| Crystal | Space group | Case | Method | Theoretical band gap [eV] |
|---|---|---|---|---|
| Zn3Cd3S2Te4 | Cm | (001) in-plane biaxial strain of +0.5% | LC-ωPBE | 5.92 |